DFT results

tetragonal Cu4Ge (I4/m) was studied in r2SCAN-L, where its density of states within about 0.4 eV of the Fermi level equals 0.273 states/eV per atom. Silver incorporated on the copper sublattice (Ag_Cu) in orthorhombic IrCuIn4 (Fmmm) (site fraction 1/4) was studied in HSE06, where its density of states within about 0.4 eV of the Fermi level equals 0.419 states/eV per atom. A neutral rhodium self-interstitial (Rh_i) in hexagonal HfRh3Ge2 (P63/mmc) (36-atom supercell) was studied in PBEsol, where its density of states within about 0.4 eV of the Fermi level equals 0.401 states/eV per atom. Within HSE06, cadmium incorporated on the silver sublattice (Cd_Ag) in tetragonal Ag2ZnIn (I4/mmm) (site fraction 1/16) is found to have a density of states within about 0.4 eV of the Fermi level of 0.266 states/eV per atom. A neutral missing aluminum atom (v_Al) in tetragonal LaZn2Al2 (I4/mmm) (25-atom supercell) was studied in PBEsol, where its density of states within about 0.4 eV of the Fermi level equals 0.406 states/eV per atom. Within PBEsol, D024 TiPt3 (P63/mmc) is found to have a density of states within about 0.4 eV of the Fermi level of 0.555 states/eV per atom. Within HSE06, cubic ordered AmAs0.75P0.25 (Pm-3m) is found to have a density of states within about 0.4 eV of the Fermi level of 0.346 states/eV per atom, a spin polarisation near the Fermi level of 87.42 % and a largest spin moment on one atom of 6.112 μB. Silicon incorporated on the arsenic sublattice (Si_As) (site 1 of 2) in tetragonal ordered Ca4As2.5P0.5 (I-4) (site fraction 1/10) was studied in LDA, where its density of states within about 0.4 eV of the Fermi level equals 0.506 states/eV per atom. Cadmium incorporated on the zinc sublattice (Cd_Zn) (6-fold site) in hexagonal SrZn2 (P63/mmc) (site fraction 1/24) was studied in HSE06, where its density of states within about 0.4 eV of the Fermi level equals 0.453 states/eV per atom. Strontium incorporated on the lanthanum sublattice (Sr_La) in hexagonal LaPt2Ag3 (P6/mmm) (site fraction 1/6) was studied in PBEsol, where its density of states within about 0.4 eV of the Fermi level equals 0.326 states/eV per atom. A neutral missing bismuth atom (v_Bi) in monoclinic AgBi2F8 (C2/m) (33-atom supercell) was studied in BEEF-vdW (remark: doubtful: the average over energy may be far from the value at the Fermi level itself, and can even change the other way), where its density of states within about 0.4 eV of the Fermi level equals 0.213 states/eV per atom. Within r²SCAN, As substituting for S (site 3 of 4) in NbS2 (P-6m2) (1 in 24) is found to have a density of states within about 0.4 eV of the Fermi level of 0.698 states/eV per atom. Boron incorporated on the carbon sublattice (B_C) in orthorhombic Hf3CP (Cmcm) (site fraction 1/6) was studied in HSE12s, where its density of states within about 0.4 eV of the Fermi level equals 0.324 states/eV per atom. Ga substituting for Pb (site 2 of 2) in LiIrPb2O6 (R3) (1 in 8) was studied in AM05, where its density of states within about 0.4 eV of the Fermi level equals 0.386 states/eV per atom. Indium incorporated on the vanadium sublattice (In_V) in corundum-type V2O3 (R-3c) (site fraction 1/16) was studied in r²SCAN, where its density of states within about 0.4 eV of the Fermi level equals 0.433 states/eV per atom, its spin polarisation near the Fermi level equals 99.42 %, its net spin moment of the cell equals 30 μB and its largest spin moment on one atom equals 1.704 μB. Within r²SCAN, a neutral antimony-on-indium antisite defect (Sb_In) (next to 1 Sb and 5 Se) in tetragonal In3SbSe2 (I4/mmm) (30-atom supercell) is found to have a density of states within about 0.4 eV of the Fermi level of 0.298 states/eV per atom. Neutral carbon in an interstitial position (C_i) in hexagonal LaZnSi (P63/mmc) (36-atom supercell) was studied in r²SCAN, where its density of states within about 0.4 eV of the Fermi level equals 0.469 states/eV per atom. Within LDA, monoclinic Nb3WNi4Ge4 (Pm) is found to have a density of states within about 0.4 eV of the Fermi level of 0.578 states/eV per atom. Within HISS, tin incorporated on the tantalum sublattice (Sn_Ta) in tetragonal TaW2Mo3 (P4/mmm) (site fraction 1/4) is found to have a density of states within about 0.4 eV of the Fermi level of 0.396 states/eV per atom. Within optB88-vdW, silicon incorporated on the germanium sublattice (Si_Ge) (site 1 of 3) in orthorhombic Ca2Zn3GaGe4 (C222) (site fraction 1/12) is found to have a density of states within about 0.4 eV of the Fermi level of 0.264 states/eV per atom. A neutral Ga-on-Hf antisite in Sc2HfGa5 (I4mm) (64-atom cell) was studied in HSEsol, where its density of states within about 0.4 eV of the Fermi level equals 0.357 states/eV per atom. Within optB88-vdW, a neutral chromium-on-gallium antisite defect (Cr_Ga) in tetragonal CrGaAl2 (I4/mmm) (32-atom supercell) is found to have a density of states within about 0.4 eV of the Fermi level of 0.500 states/eV per atom, a spin polarisation near the Fermi level of 10.91 %, a net spin moment of the cell of 2.615 μB and a largest spin moment on one atom of 2.575 μB. orthorhombic Sc4AsTe3 (Cmmm) was studied in PBEsol, where its density of states within about 0.4 eV of the Fermi level equals 0.565 states/eV per atom. Within PBEsol, a neutral missing nitrogen atom (v_N) (next to 5 Ti and 1 Zr) in orthorhombic ordered Zr0.5Ti1.5N (Amm2) (24-atom supercell) is found to have a density of states within about 0.4 eV of the Fermi level of 0.649 states/eV per atom.